DFT results

| Crystal | System | Method | Remark | Result |
|---|---|---|---|---|
| PdPb2 on ZnO(0001) | - | r2SCAN with HSE06 band edges | this method failed its lab check | barrier height ΦBn -0.37 eV; barrier height ΦBp 2.87 eV |
| cubic AlAs (110)/monoclinic XeF₄ (102̄) interface | - | r2SCAN+rVV10 | - | work of separation per unit area 6.50 J m⁻²; minimum interfacial distance 1.62 angstrom; interfacial dipole -3.95 eV |
| Zn0.625Cd0.375S/MgS on GaAs(110) | - | HSE06 with spin–orbit coupling | - | conduction band step from Zn₀.₆₂₅Cd₀.₃₇₅S to MgS 0.978 eV; valence band step from MgS to Zn₀.₆₂₅Cd₀.₃₇₅S 0.993 eV; calculated energy gap of Zn₀.₆₂₅Cd₀.₃₇₅S 2.562 eV; calculated energy gap of MgS 4.532 eV |
| cubic Co₂MnSi (110)/tetragonal BaTiO₃ (110) interface | - | r2SCAN+rVV10 | this method failed a lab check: work of separation | work of separation per unit area 1.35 J m⁻² |
| Hg0.3125Zn0.4375Mg0.25S/AlAs0.1875P0.5625Sb0.25 on In0.5625Ga0.4375P(110) | - | HSE06 with spin–orbit coupling | this method failed a lab check: barrier for electrons | conduction band step from Hg₀.₃₁₂₅Zn₀.₄₃₇₅Mg₀.₂₅S to AlAs₀.₁₈₇₅P₀.₅₆₂₅Sb₀.₂₅ 0.584 eV |
| X₁-La₂SiO₅ (010)/orthorhombic In₄Te₃ (010) heterojunction | - | r2SCAN+rVV10 with HSE06 band edges | - | valence band step from In₄Te₃ to La₂SiO₅ -3.29 eV; conduction band step from In₄Te₃ to La₂SiO₅ 2.48 eV |
| TiPt3 on 3C-SiC(110) | - | DFT-r2SCAN | - | specific interfacial energy 1.45 J m⁻² |
| cubic NiAl (110)/chalcopyrite AgGaTe₂ (110) interface | - | r2SCAN+rVV10 | - | minimum interfacial distance 2.31 angstrom; interfacial dipole 0.52 eV |
| antiperovskite Sr₃BiN (110)/spinel MgIn₂S₄ (100) heterojunction | - | r2SCAN+rVV10 with HSE06 band edges | - | valence band step from MgIn₂S₄ to Sr₃BiN 2.03 eV; conduction band step from MgIn₂S₄ to Sr₃BiN 0.03 eV |
| crystalline Mo3WN4 on amorphous HfO2 with 7 O/nm² between them | - | DFT-r2SCAN | a learned potential made the glass; this method failed its lab check | gate electrode EWF 5.427 eV |
| LaS on β-Ga2O3(001) | - | DFT-r2SCAN | - | specific interfacial energy -1.33 J m⁻² |
| VSi₂/Si (001) Schottky contact, with Sr segregation | - | r2SCAN with HSE06 band edges | this method failed its lab check | barrier height ΦBn 0.39 eV; barrier height ΦBp 0.73 eV |
| tetragonal AgGaSe₂ (110)/chalcopyrite MgGeAs₂ (110) heterojunction | - | r2SCAN+rVV10 with HSE06 band edges | not checked against measurements | valence band step from MgGeAs₂ to AgGaSe₂ -0.37 eV; conduction band step from MgGeAs₂ to AgGaSe₂ -0.49 eV |
| Sc/Si (110) Schottky contact | - | DFT-r2SCAN | - | specific interfacial energy -2.18 J m⁻² |
| cubic BaS (100)/h-YInO₃ (101̄0) heterojunction | - | r2SCAN+rVV10 with HSE06 band edges | - | valence band step from YInO₃ to BaS 1.10 eV; conduction band step from YInO₃ to BaS 0.60 eV |
| Al substituting for Ge at the NiGe(212)/Ge(001) interface | at a coverage of 1.55 × 10¹⁴ atoms cm⁻² | DFT-HSE06 | an idealized interface; the same calculation in r2SCAN failed its lab check | Schottky barrier height for electrons 0.64 eV; p-type SBH 0.10 eV |
| tetragonal WO₃ (001)/orthorhombic MgGeN₂ (010) heterojunction | - | r2SCAN+rVV10 with HSE06 band edges | - | valence band step from MgGeN₂ to WO₃ -1.57 eV; conduction band step from MgGeN₂ to WO₃ -4.07 eV |
| Pnma GdAlO3(100) on P2/c Lu2WO6(001) | - | r2SCAN+rVV10 | - | work of separation per unit area 2.42 J m⁻²; minimum interfacial distance 1.93 angstrom; interfacial dipole -0.13 eV |
| tetragonal Hf₂Si (101)/TiSi₂ (021) (Cmcm) interface | - | r2SCAN+rVV10 | - | work of separation per unit area 3.20 J m⁻²; minimum interfacial distance 2.35 angstrom; ΔΦ (Hf₂Si relative to TiSi₂) -1.40 eV |
| amorphous Ta0.6Y0.4O2.1 on 4H-SiC | - | DFT-r2SCAN | a learned potential made the glass | insulator mass density ρ 6.643 g/cm^3; relative permittivity of the insulating film at optical frequencies 3.876 |
| P63/m LaBr3(10-10) on I4/mmm BaO2(001) | - | r2SCAN+rVV10 | - | work of separation per unit area 0.22 J m⁻²; minimum interfacial distance 3.12 angstrom; interfacial dipole 0.34 eV |
| Rh (111)/SrO-ended SrTiO₃ (001) stack | - | r2SCAN+rVV10 | - | interface distance d_int 2.45 angstrom |
| orthorhombic Sb₂Se₃ (100) contacted by cubic RuAl (100) | - | r2SCAN+rVV10 with HSE06 band edges | this method failed a lab check: a barrier's change between two metals on one substrate | barrier height ΦBn 0.36 eV; barrier height ΦBp 0.98 eV |
| rhombohedral RbLuO₂ (101̄4) contacted by cubic CoSi₂ (111) | - | r2SCAN+rVV10 with HSE06 band edges | this method failed a lab check: a barrier's change between two metals on one substrate | barrier height ΦBn 2.48 eV; barrier height ΦBp 2.69 eV |